At the r2SCAN+rVV10 level, the reaction O-H* + MoF6 → O-MoF5* + HF at a full inhibitor layer of ethanol (bound by EtOH + OH* → C2H5O* + H2O; 5.4 per nm²), less one molecule per cell, on amorphous Al2O3 with 7.2 OH per nm² (1.11 nm² cell) (remark: one patch of a glass that a learned potential made; the slab has a lower form) shows a TS bond length of the reacting H–F pair of 1.13 Å, a TS bond length of the reacting Mo–O pair of 2.05 Å, a TS bond length of the reacting O–H pair of 1.21 Å and a TS bond length of the reacting Mo–F pair of 2.30 Å. According to r2SCAN+rVV10, the reaction O-H* + MoOF4 → O-MoOF3* + HF at a full inhibitor layer of bis(dimethylamino)dimethylsilane (bound by SiMe2(NMe2)2 + H* → SiC4H12N* + C2H7N; 2.1 per nm²), less one molecule per cell, on amorphous SiO₂ with 4.1 OH/nm² (1.45 nm² supercell) (remark: one patch of a glass that a learned potential made; the reference layer relaxed to a lower form; the slab has a lower form) has a TS bond length of the reacting H–F pair of 1.47 Å, a TS bond length of the reacting Mo–O pair of 2.03 Å, a transition-state O···H separation, minimum of 3 reacting pairs of 1.04 Å, a reacting O-H distance at the transition state, longest of 3 of 1.36 Å and a TS bond length of the reacting Mo–F pair of 2.08 Å.